DFT results

[DFT (PBE)] NiFe2Co3P4 [Pmm2, orthorhombic] (remark: doubtful: the cell and its end members may not have kept one structure): alloy formation enthalpy from the Pmm2 parent compounds Co3Ni3P4 and Co3Fe3P4 = -16.15 meV per atom